Computed values

DFT-r2SCAN predicts that antipolar orthorhombic (Pbca) HfO2 with Gd on 12.5% of the cation sites and Nb on 12.5% of the cation sites (stress-free, one quasi-random Hf24Gd4Nb4O64 cell) (remark: not checked against measurements; 4f levels left out) has a calculated VBM–CBM gap (counting any defect levels) of 3.27 eV.